DFT results

Calculations on the gas-phase ligand exchange Mo(CH2CHCH2)4 + Zn(C2H5)2 → Mo(CH2CHCH2)3(C2H5) + Zn(CH2CHCH2)(C2H5) with ωB97X-D3(BJ) yield a Mo-C distance (new bond in the first product) of 2.15 Å, a Mo-C Mayer bond order (new bond in the first product) of 0.99, a Hirshfeld charge on the Mo in the first product of 0.48 e, a Zn-C distance (new bond in the second product) of 1.96 Å, a Zn-C Mayer bond order (new bond in the second product) of 1.02 and a Hirshfeld charge on the Zn in the second product of 0.49 e.
Calculations on the metathesis reaction Mo(CH2CHCH2)4 + BH3 → MoH(CH2CHCH2)3 + BH2CH2CHCH2 in the gas phase with ωB97X-D3(BJ) yield a Mo-C distance (reacting bond in the first reactant) of 2.29 Å, a Mo-C Mayer bond order (reacting bond in the first reactant) of 1.93, a Hirshfeld charge on the Mo in the first reactant of 0.48 e, a B-H distance (reacting bond in the second reactant) of 1.20 Å, a B-H Mayer bond order (reacting bond in the second reactant) of 0.98 and a Hirshfeld charge on the B in the second reactant of 0.18 e.